Within r2SCAN meta-GGA, CoRh2Pt6 [Fmmm] is found to have a net magnetic moment μ of 0.64 μ_B/atom.
Within r2SCAN meta-GGA, V₅Mn₄Ir [P4/mmm, No. 123] is found to have a net magnetic moment μ of 0.01 μ_B/atom.
Within r2SCAN meta-GGA, V₃NiP₄ [Pm, No. 6] is found to have a net magnetic moment μ of 0.11 μ_B/atom.
Within r2SCAN meta-GGA, FeRu₄Ir₃ [Pmn2₁, No. 31] is found to have a net magnetic moment μ of 0.00 μ_B/atom.
Cs2NpF7 [C2/c] was studied in r2SCAN+U, where its net magnetic moment μ equals 0.20 μ_B/atom.
Within r2SCAN+U, Li₃UO₄ [I4/mmm, No. 139] is found to have a net magnetic moment μ of 0.00 μ_B/atom.
CsAgTcF₆ [P3̄1c, No. 163] was studied in r2SCAN meta-GGA, where its net magnetic moment μ equals 0.00 μ_B/atom.
Cu₃Zn(P₂O₇)₂ [P2₁/c, No. 14] was studied in r2SCAN meta-GGA, where its net magnetic moment μ equals 0.00 μ_B/atom.